First-principles data

vacancy-compensated monoclinic P21/c HfO2 (12.5 cation% Y, 3.12% of O sites vacant) with the dopants in successively filled adjacent cation layers perpendicular to [010] of the polar phase, stress-free, Hf28Y4O62 cell / r²SCAN+rVV10 / CN_eff(Y): 6.1 / average bond length of Y: 2.233 Å / CN_eff(Hf): 6.6 / average bond length of Hf: 2.124 Å / CN_eff(O): 3.4 / average bond length of O: 2.134 Å
polar orthorhombic HfO2 (space group 29) with cation-site Y at 6.25% and compensating O vacancies on 1.56% of the O sublattice, clamped to the polar phase's (111) plane at -2% biaxial strain, in its own lowest orientation, one quasi-random Hf30Y2O63 cell / r²SCAN+rVV10 / CN_eff(Y): 6.4 / average bond length of Y: 2.238 Å / CN_eff(Hf): 6.7 / average bond length of Hf: 2.116 Å / CN_eff(O): 3.4 / average bond length of O: 2.119 Å
monoclinic (P21/c) ZrO2 with Y on 3.12% of the cation sites and H on 1.56% of the anion sites, stress-free, one quasi-random Zr31YO63H cell / r²SCAN+rVV10 / CN_eff(Y): 6.9 / average bond length of Y: 2.244 Å / CN_eff(Zr): 6.7 / average bond length of Zr: 2.141 Å / CN_eff(O): 3.4 / average bond length of O: 2.144 Å
tetragonal (P42/nmc) HfO2 co-doped with Y on 6.25% and Ce on 3.12% of the cation sites, with compensating vacancies on 1.56% of the O sites, stress-free, one quasi-random Hf29Y2CeO63 cell / r²SCAN+rVV10 (remark: the tetragonal cell is distorted, and is tetragonal only on average) / CN_eff(Y): 7.7 / average bond length of Y: 2.320 Å / average bond length of Hf: 2.135 Å / average bond length of Ce: 2.318 Å